Calculated properties

compound  system  theory  remark  log10 of the Eyring rate per bond in s⁻¹ (80 °C, 1 mol/L of etchant)  log10 of the Eyring rate per bond in s⁻¹ (160 °C, 1 mol/L of etchant)
Si–N bond cleavage by aqueous H$_{2}$PO$_{4}$⁻ in the silicon nitride cluster model SiF$_{3}$-NHSiH$_{3}$  3 further explicit waters, etchant at 1 mol/L, associative path  ωB97M-V/C-PCM//B3LYP-D4  this method missed its lab check; the change with temperature is unreliable; ωB97M-V's Si-N barriers are far below those from measured etch rates  5.5  6.8